{"compound": "KSnF3", "space_group": "No. 148", "system": "(10-11) surface, t_film = 5.3 Å", "method": "HISS", "theoretical minimum vertical band gap [eV]": 5.299}
{"compound": "AlBNP", "space_group": "No. 156", "system": "(11-20) surface, t_film = 6.3 Å", "method": "BEEF-vdW", "theoretical minimum vertical band gap [eV]": 2.026}
{"compound": "PbO2", "space_group": "No. 58", "method": "HSEsol+SOC", "remark": "doubtful: the gap is so narrow that the bands may be crossed or inverted", "theoretical minimum vertical band gap [eV]": 0.281}
{"compound": "CsK2Br3", "space_group": "No. 71", "system": "(010) surface, t_film = 3.4 Å", "method": "r2SCAN meta-GGA", "theoretical minimum vertical band gap [eV]": 4.998}
{"compound": "CaZnSi", "space_group": "No. 194", "system": "(11-20) surface, t_film = 10.4 Å", "method": "r²SCAN+rVV10", "theoretical minimum vertical band gap [eV]": 0.472}
{"compound": "Cd3O2S", "space_group": "No. 9", "method": "HSE06 hybrid DFT", "theoretical minimum vertical band gap [eV]": 1.148}
{"compound": "TlHF2", "system": "(100) film, about 9 Å thick (on the ordered crystal's own axes), with Br for the outermost F", "method": "HSE06 hybrid DFT", "theoretical minimum vertical band gap [eV]": 3.455}
{"compound": "InAlBP3", "space_group": "No. 31", "system": "(110) surface, t_film = 10.5 Å", "method": "HSE06 hybrid DFT", "theoretical minimum vertical band gap [eV]": 1.198}
{"compound": "BiCoO3", "space_group": "No. 62", "system": "(001) surface, t_film = 10.6 Å", "method": "HSE06 hybrid DFT", "theoretical minimum vertical band gap [eV]": 1.700}
{"compound": "TlHClBr", "space_group": "No. 8", "method": "HSE06 hybrid DFT", "theoretical minimum vertical band gap [eV]": 4.735}
{"compound": "SnInS2Br", "space_group": "P21/m", "method": "r²SCAN+rVV10", "theoretical minimum vertical band gap [eV]": 1.564}
{"compound": "La2OSe2", "space_group": "No. 36", "method": "r²SCAN+rVV10", "theoretical minimum vertical band gap [eV]": 2.498}
{"compound": "SrHOI", "space_group": "P63mc", "method": "HSE06 hybrid DFT", "theoretical minimum vertical band gap [eV]": 4.578}
{"compound": "BeZnSn2As4", "space_group": "No. 82", "system": "(100) surface, t_film = 14.3 Å", "method": "HISS+SOC", "theoretical minimum vertical band gap [eV]": 1.761}
{"compound": "Zr2Pt2GaBi", "space_group": "No. 122", "system": "(110) surface, t_film = 11.2 Å", "method": "HSE06 hybrid DFT", "remark": "doubtful: the gap is so narrow that the bands may be crossed or inverted", "theoretical minimum vertical band gap [eV]": 0.189}
{"compound": "RbHg2InTe4", "space_group": "No. 23", "system": "(010) surface, t_film = 4.4 Å", "method": "HSE06 hybrid DFT", "theoretical minimum vertical band gap [eV]": 2.929}